monoclinic Sc₂Ga₃AlN₆ (C2/m, #12) | GW (G0W0 from PBEsol) | calculated Eg^dir 2.998 eV
sudovikovite (platinum diselenide), neutral interstitial nitrogen atom (Nᵢ), 27-atom simulation cell, Se-rich chemical potentials | HSE06+D3(BJ) (remark: doubtful: it includes the strain energy of another functional's geometry) | defect formation energy 3.35 eV
Ga4Al2P5As (P3m1), Sn substituting for Al (next to 3 As and 1 P), 1 in 6 | r2SCAN | a-axis lattice constant 3.893 Å | lattice constant c 19.23 Å | ⟨dNN⟩ (dopant site, 4-fold coordination) 2.572 Å | change in average atomic volume 1.522 %
orthorhombic Zr₃Ga₅ (Cmcm, #63) | PET-OMAD-S (machine-learned potential) | volume per atom 17.4 Å^3/atom
RuCu5 (C2/m) | r²SCAN+SOC | density of states N(E) averaged over approximately EF ± 0.2 eV 0.450 states/eV per atom
Cs3FeBr5 (I4/mcm), Te substituting for Br (next to 1 Fe), 1 in 20 | PBEsol | ΔE_sub 1.75 eV
Ga5P2As3 (Imm2) | WC | orientationally averaged effective hole mass (harmonic average) 0.133 m_0
monoclinic TaAlB (C2/c, #15), carbon at the boron position (C_B), 1 of 10 replaced | r²SCAN+SOC (remark: doubtful: it includes the strain energy of another functional's geometry) | ΔE_sub 1.87 eV
tetragonal RuRh₄Al₅ (P4/mmm, #123) | vdW-DF-cx | density of states N(E) averaged over approximately EF ± 0.2 eV 0.228 states/eV per atom
(112̄0) trigonal ordered Cd₀.₂₅Zn₀.₇₅Se₀.₇₅Te₀.₂₅ surface (P3m1, #156), d_slab = 4.1 Å | r2SCAN | ionization energy 6.15 eV
triclinic ordered In₀.₇₅Al₀.₂₅As₀.₅Sb₀.₅ (P1, #1), neutral antimony-on-indium antisite defect (Sb_In) (site 2 of 3), 32-site supercell | TM | calculated energy separation between the highest filled and lowest empty states 0.000 eV
orthorhombic Zr₃Ge₃N₈ (Imm2, #44), neutral nitrogen-site vacancy (V_N) (next to 3 Ge and 1 Zr), 28 atoms per supercell, pure elements as reference | rMS-RPBEl (remark: doubtful: it includes the strain energy of another functional's geometry) | defect formation energy 1.07 eV
MoW2O8 (Amm2) | r2SCAN | density of states N(E) averaged over approximately EF ± 0.4 eV 0.280 states/eV per atom
cubic AuNiSb (F4̄3m, #216), platinum at the gold position (Pt_Au), 1 of 8 replaced | PET-OMat-S (machine-learned potential) | ΔE_sub -0.20 eV
LiGaPb2O6 (P-31m), (10-10) surface, 9.3 Å film | PBEsol | ionization energy 6.36 eV
VWCr2 (P4/mmm), Mo substituting for W, 1 in 8 | PET-OMat-S (machine-learned potential) | ΔE_sub 0.05 eV
(112̄0) hexagonal Nb₄AlC₂P surface (P6̄m2, #187), d_slab = 7.9 Å | r2SCAN | surface energy per unit area 2.59 J/m^2
tetragonal Mg₂Zr₂Ti (I4/mmm, #139) | r2SCAN | density of states N(E) averaged over approximately EF ± 0.2 eV 0.604 states/eV per atom
orthorhombic Sc₂Ir₅B₄ (Fmmm, #69), neutral iridium-site vacancy (V_Ir) (site 2 of 3), 33-site supercell | r2SCAN | density of states N(E) averaged over approximately EF ± 0.4 eV 0.349 states/eV per atom
rhombohedral Y₈Si₃PTe₄ (R3̄m, #166), neutral silicon self-interstitial (Siᵢ), 32 atoms per supercell, pure elements as reference | PET-OMat-S (machine-learned potential) | defect formation energy 2.04 eV
monoclinic La₂PtGa (P2₁/m, #11) | optB88-vdW | density of states N(E) averaged over approximately EF ± 0.4 eV 0.927 states/eV per atom
ScHfRhCo (F-43m), (110) surface, 4.5 Å film | HISS | density of states N(E) averaged over approximately EF ± 0.2 eV 0.506 states/eV per atom | electron spin polarization in an energy window around EF -20.02 % | maximum spin magnetic moment on a single atom 1.757 μB
(110) orthorhombic LaYNi₂Ge₄ surface (Amm2, #38), d_slab = 5.9 Å | r2SCAN | ⟨dNN⟩ 2.486 Å | height difference between the highest and lowest nuclei in the film 4.993 Å | shortest interatomic contact 2.253 Å
monoclinic ScHf₃Te₈ (C2/m, #12), two-dimensional crystal, 1-layer | optB88-vdW | density of states N(E) averaged over approximately EF ± 0.2 eV 0.212 states/eV per atom
(110) tetragonal Ta₂MnRu surface (P4/mmm, #123), d_slab = 6.5 Å | PBEsol | calculated band gap Eg 0.00 eV
monoclinic ordered Ta₀.₅Nb₀.₅V₅ (C2/m, #12) | PBEsol | volumetric mass density 7.873 g/cm3 | ⟨dNN⟩ 2.531 Å | a-axis lattice constant 8.555 Å | b lattice parameter 6.025 Å | lattice constant c 6.754 Å | lattice parameter β (conventional cell) 108.4 deg
(110) tetragonal YInBi₂ surface (P4/mmm, #123), d_slab = 5.9 Å | LDA (remark: doubtful: it includes the strain energy of another functional's geometry) | surface energy per unit area 0.59 J/m^2
(110) tetragonal NiCu₂Zn₃ surface (P4/mmm, #123), d_slab = 5.6 Å | LDA | surface energy per unit area 2.27 J/m^2
Mg7Au (Fm-3m), neutral O interstitial, 64-atom cell, Au-rich | HSE06 (remark: doubtful: it includes the strain energy of another functional's geometry) | defect formation energy -4.62 eV
triclinic ordered BeSn₀.₅Si₀.₅SbAs (P1, #1) | HSE06 | volume per atom 23.1 Å^3/atom
(110) orthorhombic Mg₂FeGa₃ surface (Cmcm, #63), d_slab = 9.0 Å | optPBE-vdW (remark: doubtful: it includes the strain energy of another functional's geometry) | surface energy per unit area 0.83 J/m^2
RbPS3 (Immm), As substituting for P, 1 in 8 | r2SCAN | a-axis lattice constant 7.042 Å | b lattice parameter 8.636 Å | lattice constant c 9.375 Å | ⟨dNN⟩ (dopant site, 4-fold coordination) 2.183 Å | change in average atomic volume 0.625 %